crystal	symmetry	system	functional	remark	result
rhombohedral AlCrIn2O6	R3	-	HISS	-	calculated E_LUMO − E_HOMO 4.917 eV; maximum local spin moment 2.610 Bohr magnetons
tetragonal MoFr2OCl5	I4mm	-	r²SCAN	-	magnetic moment 0.1 μB per atom
NbRh	Pmma	(100) surface, 13.6 Å film	LDA	-	near-Fermi-level density of states (DOS, window half-width ≈ 0.2 eV) 0.750 states/eV per atom
(100) monoclinic IrFe2 surface	C2/m	film 16.7 angstroms in thickness	HISS	-	calculated bandgap energy 0.0 eV
Fe6PdNi5	Cmmm	(010) surface, 10.6 Å film	PBEsol+DMFT	-	maximum long-time d-shell magnetic moment in the paramagnetic phase 2.745 Bohr magnetons; largest instantaneous d-electron local moment 2.887 Bohr magnetons
tetragonal Ca8As5S	I-4	Sb_As defect (site 2 of 2), 1-in-10 replacement	PBEsol+D3(BJ)	doubtful: it includes the strain energy of another functional's geometry	substitution energy E_sub 0.6 eV
Zr3CN	R3m	Mo substituting for Zr (next to 3 N), 1 in 21	r²SCAN	-	substitution energy E_sub 1.9 eV
hexagonal Cs3PoSe	P-6	-	r²SCAN	-	lattice constant a 9.813 Å; cell length c 6.093 Å